Simulation summary

tetragonal HfTiPb2O6 in P4/mmm, No. 123 was studied in rSCAN (remark: doubtful: it includes the strain energy of another functional's geometry), where its formation energy per atom equals -2.71 eV per atom. tetragonal Al6NbTa in P4/mmm, No. 123 was studied in PBEsol, where its formation energy per atom equals -0.21 eV per atom.